Calculated properties

CoFeB2 in Amm2 was studied in HSE06 (remark: doubtful), where its formation energy equals -0.08 eV/atom.
Within PET-OMat-S (machine-learned potential), NaAsS2 in Cc is found to have a formation energy of -0.61 eV/atom.
TiNiGe in P-6m2 was studied in AM05, where its formation energy equals -0.67 eV/atom.
Within optB88-vdW, Be2Ge2P3Sb in C2 (remark: doubtful: it includes the strain energy of another functional's geometry) is found to have a formation energy of -0.20 eV/atom.
Within rSCAN, MgBeSbH in P3m1 is found to have a formation energy of -0.11 eV/atom.
Within PBEsol, In2BC2 in I4/mmm is found to have a formation energy of 0.81 eV/atom.
Within PET-MAD-S 1.6 (machine-learned potential), LiScAuAl in F-43m is found to have a formation energy of -0.65 eV/atom.
Within PET-OMat-S (machine-learned potential), In2AlGaSbAs3 in Cm is found to have a formation energy of -0.24 eV/atom.
Within PET-OMat-S (machine-learned potential), Ti3Mo2Pt in P4/mmm is found to have a formation energy of -0.41 eV/atom.
Within LDA, In5Ga2Sb3As4 in R3m (remark: doubtful: it includes the strain energy of another functional's geometry) is found to have a formation energy of -0.14 eV/atom.
V6NiPt in Pm-3 was studied in MS1, where its formation energy equals -0.35 eV/atom.
Within MACE-MPA-0 (machine-learned potential), ordered Mg0.5Cd0.5Se in I-42d is found to have a formation energy of -0.94 eV/atom.